compound	case	theory	remark	result
C2H2* → 2 CH* on CHC-precovered Rh(111) (3.0 CHC/nm²)	A = 1.01 nm²	optB88-vdW//rev-vdW-DF2	the same calculation in rev-vdW-DF2 missed its lab check on clean surfaces' barriers	reaction barrier measured from the adsorbed reactant 0.92 eV; reverse activation barrier from the separately adsorbed products 1.37 eV
AlFI2(a) → AlI2(a) + F(a) on the Al-terminated (110) face of Al3Ta	-	r²SCAN+rVV10//rev-vdW-DF2	the same calculation in rev-vdW-DF2 missed its lab check	reaction barrier measured from the adsorbed reactant 0.78 eV; Ea,app (from the gas-phase reactant) -2.06 eV
elementary step CH3CH(CH3)NC(CH2)NCH(CH3)CH3* → CH3CH(CH3)NC(CH2)NC(CH3)CH3* + H* at the Ni/Si-terminated (111) surface of NiSi	-	optB88-vdW//rev-vdW-DF2	the same calculation in rev-vdW-DF2 missed its lab check; the barrier may be too low, as DFT didn't follow the whole path	reaction barrier measured from the adsorbed reactant 1.19 eV
H transfer from adsorbed cyclo[C(CH2CH3)CH2CH2CH2CH2] to the Si-terminated IrSi(011) surface (indexed with b < a < c) to form adsorbed cyclo[C(CH2CH3)CH2CH2CH2CH]	-	r²SCAN+rVV10//rev-vdW-DF2	the same calculation in rev-vdW-DF2 missed its lab check	reaction barrier measured from the adsorbed reactant 1.00 eV
the reaction CH2C(CH2)CH2O* → tmm* + O* on Ru(0001)	tmm: trimethylenemethane	r²SCAN+rVV10//rev-vdW-DF2	the same calculation in rev-vdW-DF2 missed its lab check	reaction barrier measured from the adsorbed reactant 0.79 eV
Mo(NH2)Cl* dissociation to Mo(NH)Cl* and H* on the Mo/N termination of β-Mo2N(001)	-	RPBE//rev-vdW-DF2	the program warned about an electronic state	reaction barrier measured from the adsorbed reactant 1.25 eV
MoO(C6H6)* → Mo(C6H6)* + O* on Mo(110) precovered with 10.7 O/nm²	A = 1.12 nm²	rev-vdW-DF2	this method missed its lab check on clean surfaces' barriers; the layer rearranges into a higher form than its reference, and a lower one may exist; the layer has a lower arrangement that the search missed; the barrier may be far too high, as the path may not begin at the reactant's lowest pose; only an estimate, as no saddle converged	reaction barrier measured from the adsorbed reactant 1.66 eV
Al(CH3CH(CH2)CH3)(CH2CHCH2)* → Al(CH2CHCH2)* + CH3CH(CH2)CH3* on IrAl(110) (mixed Al/Ir termination)	-	r²SCAN+rVV10//rev-vdW-DF2	the same calculation in rev-vdW-DF2 missed its lab check	reaction barrier measured from the adsorbed reactant 1.00 eV
elementary step CH3C(C)NH2* + * → CH2C(C)NH2* + H* on Co(0001)	-	RPBE//rev-vdW-DF2	the program warned about an electronic state	reaction barrier measured from the adsorbed reactant 1.24 eV
decomposition of adsorbed Al(iPr-amd)Cl2 to adsorbed AlCl2 and adsorbed N,N'-diisopropylacetamidinate on the NiAl(110) surface terminated by both aluminum and nickel	iPr-amd: N,N'-diisopropylacetamidinate	r²SCAN+rVV10//rev-vdW-DF2	the same calculation in rev-vdW-DF2 missed its lab check	reaction barrier measured from the adsorbed reactant 0.47 eV; Ea,app (from the gas-phase reactant) -0.78 eV
the reaction CH2NH2* → CH2NH* + H* on Al-terminated Al3Ti(110)	-	RPBE//rev-vdW-DF2	-	reaction barrier measured from the adsorbed reactant 1.30 eV
I abstraction from SiI2OCH(CH2N(CH3)2)(CH3)* by the Si-terminated NiSi2(111) surface to give SiIOCH(CH2N(CH3)2)(CH3)* and I*	-	rev-vdW-DF2	this method missed its lab check	reaction barrier measured from the adsorbed reactant 0.57 eV
reaction Cu(dmap)2* → Cu(CH3N(CH3)CH2C(CH3)O)(dmap)* + H* on Al-terminated θ-CuAl2(001) precovered with 21.9 Cu per nm²	1.83 nm² cell, dmap: 1-dimethylamino-2-propoxide	rev-vdW-DF2	this method missed its lab check on clean surfaces' barriers; the surface itself rearranges; a bond is so stretched that an adsorbate may be little more than its pieces; the layer has a lower arrangement that the search missed; the barrier may be far too high, as the path may not begin at the reactant's lowest pose; the layer rearranges into a lower form than its reference; the layer is metastable	reaction barrier measured from the adsorbed reactant 1.34 eV
C2H2(a) → CHC(a) + H(a) on the Si-terminated (111) face of CoSi2	-	optB88-vdW//rev-vdW-DF2	the same calculation in rev-vdW-DF2 missed its lab check	reaction barrier measured from the adsorbed reactant 1.74 eV; Ea,app (from the gas-phase reactant) -0.66 eV
reaction Mo((CH3)3CN)* → Mo(CH3C(CH2)(CH3)N)* + H* on Mo/Si-terminated tetragonal MoSi2(110)	-	r²SCAN+rVV10//rev-vdW-DF2	the same calculation in rev-vdW-DF2 missed its lab check; the barrier may be too low, as DFT didn't follow the whole path	reaction barrier measured from the adsorbed reactant 1.42 eV
elementary step CCHCHCHO* + * → CCHCHCO* + H* on W(110)	-	optB88-vdW//rev-vdW-DF2	the same calculation in rev-vdW-DF2 missed its lab check	reaction barrier measured from the adsorbed reactant 0.44 eV